| Compound | Symmetry | System | Functional | Minimum Li–As interatomic distance in charge state -1 [angstrom] | Displacement of Li from the lattice site in charge state -1 [angstrom] | Minimum Li–As interatomic distance in charge state -2 [angstrom] | Displacement of Li from the lattice site in charge state -2 [angstrom] |
|---|---|---|---|---|---|---|---|
| InAl3As4 | P-43m | Li on Al's site, an ordered alloy | DFT-r2SCAN | 2.45 | 0.07 | 2.47 | 0.01 |